Task: estimate the r2SCAN+rVV10 with HSE06 band edges result for Ca2Si(011) on a Na2Te(110) substrate.
Answer: valence band discontinuity ΔE_v (positive if higher in Ca2Si) 2.57 eV and conduction band discontinuity ΔE_c (positive if higher in Ca2Si) 0.530 eV

Task: estimate the r2SCAN+rVV10 result for Mg3NF3(100) with a tetragonal PbTiO3(210) overlayer.
Answer: work of separation 1.54 J m-2, shortest nearest-neighbour distance across the interface 1.98 Å and interface dipole barrier 0.240 eV

Q: What does r2SCAN+rVV10 with HSE06 band edges give for Fm-3m Cs2SnCl6(111) on Fm-3m Cs2TeCl6(111)?
A: The valence band discontinuity ΔE_v (positive if higher in Cs2SnCl6) is -1.30 eV and the conduction band discontinuity ΔE_c (positive if higher in Cs2SnCl6) is -0.574 eV.

Q: What does r2SCAN+rVV10 give for CaIn2P2(0001) with a Ti3AlN(100) overlayer, fit 2 (remark: this method failed a lab check: work of separation)?
A: The work of separation is 2.03 J m-2.

Q: What does r2SCAN+rVV10 give for ZrN(100) with a LaSe(100) overlayer?
A: The work of separation is 0.989 J m-2, the shortest nearest-neighbour distance across the interface is 2.92 Å and the contact potential difference Φ(LaSe) − Φ(ZrN) is 0.131 eV.

Task: estimate the r2SCAN result for Sc2Pd3 [Cmcm].
Answer: mass per unit volume 7.94 g cm⁻³, signed distance to the hull of all other phases (positive above) 32 meV per atom, cohesive energy E_c 4.96 eV/atom and density of states at the Fermi energy 0.52 per eV per atom

Q: What does r2SCAN+rVV10 give for Zr3GeO8(001) with an Au(111) overlayer, fit 2 (remark: this method failed a lab check: work of separation)?
A: The work of separation is 0.643 J m-2.

Q: What does r2SCAN+rVV10 with HSE06 band edges give for I41/amd LuPO4(110) on P-31m BaSb2O6(11-20)?
A: The valence band discontinuity ΔE_v (positive if higher in LuPO4) is 0.894 eV and the conduction band discontinuity ΔE_c (positive if higher in LuPO4) is 4.32 eV.

Task: estimate the r2SCAN+rVV10 result for P4/mmm TiAlN2(001) [rock salt (100)] on P-3m1 SrMg2N2(10-11) (remark: this method failed a lab check: work of separation).
Answer: work of separation 1.58 J m-2

Q: What does r2SCAN+rVV10 give for Pnma BaSi2O5(100) on P-3m1 CaI2(0001)?
A: The work of separation is 0.199 J m-2, the shortest nearest-neighbour distance across the interface is 3.42 Å and the interface dipole barrier is -0.101 eV.

Task: estimate the r2SCAN+rVV10 with HSE06 band edges result for I4/mmm Th2N2Te(101) on Fd-3m Ge(111).
Answer: valence band discontinuity ΔE_v (positive if higher in Th2N2Te) -0.301 eV and conduction band discontinuity ΔE_c (positive if higher in Th2N2Te) 1.07 eV

Task: estimate the r2SCAN+rVV10 result for the 2D heterostructure ZrS2/HfS2.
Answer: areal binding energy 13.7 meV Å⁻², interlayer separation 3.30 Å and interfacial dipole step ΔV 0.0243 eV

Q: What does r2SCAN+rVV10 give for Al(100) with a Ni3P(110) overlayer?
A: The work of separation is 2.88 J m-2, the shortest nearest-neighbour distance across the interface is 2.29 Å and the contact potential difference Φ(Ni3P) − Φ(Al) is 0.521 eV.

Task: estimate the r2SCAN+rVV10 result for RbDyS2(0001) with an InGaSb2(100) [zincblende (110)] overlayer, fit 2.
Answer: work of separation 0.181 J m-2, shortest nearest-neighbour distance across the interface 3.53 Å and interface dipole barrier 2.24 eV

Q: What does r2SCAN+rVV10 give for Cd2GeAs4(100) with a SrSiO3(10-1) overlayer?
A: The work of separation is 0.636 J m-2, the shortest nearest-neighbour distance across the interface is 1.89 Å and the interface dipole barrier is -0.910 eV.

Q: What does r2SCAN+rVV10 with HSE06 band edges give for Ba4Sb2O(001) on a RbSmSe2(0001) substrate (remark: 4f levels left out)?
A: The valence band discontinuity ΔE_v (positive if higher in Ba4Sb2O) is -0.439 eV and the conduction band discontinuity ΔE_c (positive if higher in Ba4Sb2O) is -1.99 eV.